compound  space group  case  method  remark  result  observed
FeAuNi2  Pmma, #51  -  DFT (PBE)  -  density of states within about 0.2 eV of the Fermi energy 0.943 states/eV per atom; electron spin polarization in an energy window around EF -65.00 %; largest local spin magnetic moment μ_spin 2.929 Bohr magnetons  -
NbWS3Te  P3m1, #156  -  r²SCAN+rVV10  -  density of states within about 0.2 eV of the Fermi energy 0.609 states/eV per atom  -
Sr2MnCoO6  P4/mmm, #123  -  DFT (PBE)  -  density of states within about 0.2 eV of the Fermi energy 0.538 states/eV per atom; electron spin polarization in an energy window around EF 9.51 %; largest local spin magnetic moment μ_spin 2.370 Bohr magnetons  -
Ba2BiTaO6  P4/mmm, #123  same cell size and shape as Pb2BiTaO6  DFT (PBE)  doubtful  density of states within about 0.2 eV of the Fermi energy 0.106 states/eV per atom  -
PdNi3Si2  P-3m1, #164  under 4.5 GPa  optB86b-vdW  -  density of states within about 0.2 eV of the Fermi energy 0.536 states/eV per atom  -
YScSb4  Amm2, #38  -1.2% (100) biaxial strain  DFT (PBE)  -  density of states within about 0.2 eV of the Fermi energy 0.567 states/eV per atom  -
Co2Ni2SiGe3  Pm, #6  same cell size and shape as Pd2Ni2SiGe3  DFT (PBEsol)  -  density of states within about 0.2 eV of the Fermi energy 0.519 states/eV per atom  -
Ti3InN4  Pm-3m, #221  same cell size and shape as Hf3InN4  DFT-LDA  -  density of states within about 0.2 eV of the Fermi energy 0.639 states/eV per atom; largest local spin magnetic moment μ_spin 0.000 Bohr magnetons  -
WC-type WN  -  -1.5% (0001) biaxial strain  DFT (r2SCAN)  -  density of states within about 0.2 eV of the Fermi energy 0.482 states/eV per atom; average electron speed at the Fermi level 7.530 10⁵ m/s; strain energy 8.350 meV/atom; ⟨σ∥⟩ (tension positive) -9.912 GPa  -
B20 MnSi  P2_13, #198  -  PBE+D2  -  density of states within about 0.2 eV of the Fermi energy 0.621 states/eV per atom; electron spin polarization in an energy window around EF -51.34 %; largest local spin magnetic moment μ_spin 0.988 Bohr magnetons  ordered moment = 0.4 μB (B20, for Mn, approximate, low-temperature helical phase)
W3Mo2  Fmmm  -  DFT-LDA  -  density of states within about 0.2 eV of the Fermi energy 0.555 states/eV per atom  -
TiTaCV  R3m, #160  -  RPBE  -  density of states within about 0.2 eV of the Fermi energy 1.002 states/eV per atom; average electron speed at the Fermi level 2.662 10⁵ m/s  -